[r2SCAN] LaScCS (R3m, #160): ρ = 4.922 g/cm³, avg. NN distance r_NN = 2.556 Å, unit-cell edge length a = 3.714 Å, lattice parameter c = 19.31 Å, mean distance between the lanthanum site and the 6 closest atoms = 2.813 Å
[r2SCAN] MgHg₂Zn₂Se₅ (I4̄m2, #119): lowest zone-center optical phonon frequency (negative if imaginary) = 12.54 cm^-1
[PBEsol+DMFT] ZrMo₃CN₃ (P3m1, #156), in the TiMo₃CN₃ lattice: largest screened d-shell local moment in the paramagnetic phase = 0.094 μB, instantaneous d-shell moment (maximum over sites) = 1.699 μB, quasiparticle mass enhancement factor m*/m_b = 1.080
[r2SCAN+rVV10] BiBr3 (C2/m), +1% biaxial strain in the (001) plane, other dimensions held: energy difference ΔE with respect to the unstrained lattice = 0.705 meV/atom, mean in-plane stress (negative in compression) = 0.311 GPa
[MS1] Y₂HfZrN₂O₄ (C2, #5): conduction-band effective mass = 0.63 m_0
[PBEsol] LiBaBi (P4/nmm, #129): G_VRH = 19.18 GPa, E_Hill = 47.46 GPa, elastic constant C11 = 61.10 GPa, elastic constant C12 = 14.28 GPa, elastic constant C13 = 18.95 GPa, elastic constant C33 = 45.53 GPa
[PET-OMAD-S (machine-learned potential)] ScAgS₂ (P3̄m1, #164): elastic constant C44 = 20.35 GPa, isotropic Poisson ratio (VRH) = 0.342, longitudinal wave velocity of the polycrystalline aggregate = 4.976 km s⁻¹, transverse wave speed c_T in a polycrystalline solid = 2.439 km s⁻¹, Debye characteristic temperature from elastic data = 309.1 K
[AM05] MgZn₃O₄ (P4̄3m, #215): cell volume per atom = 12 Å3/atom
[LDA] Ta₂NbSiC₄ (P3m1, #156): mean density of states in a window of roughly ±0.2 eV centred on E_F = 0.481 states/eV per atom
[r2SCAN] BaYF₅ (P4/mmm, #123), -0.75% equibiaxial strain in (001): out-of-plane strain normal to (001) = 0.678 %
[PBEsol] Nb₆CN₂ (P3̄1m, #162): bulk modulus B = 270 GPa
[HSE06] HfMoSi₂C₄ (P3m1, #156), +1% equibiaxial strain in (0001): cell volume per atom = 12 Å3/atom